Simulation summary

Zn-site-doped ZnO (P63mc, [Ta]/([Ta]+[Zn]) = 6.25%, N_Ta = 2.6×10²¹ cm⁻³), periodic array of neutral dopants, at the undoped r2SCAN lattice, site symmetry 1
functional: r²SCAN
remark: not checked against measurements; the host is distorted throughout the cell; another form is close in energy, and other methods may prefer it
lattice strain along c if the cell were freed: 3.491 %
lattice strain perpendicular to c if the cell were freed: 0.173 %
linear lattice strain per dopant density: 4.84 Å³
calculated change in the band gap from the dopants' lattice strain alone: -0.098 eV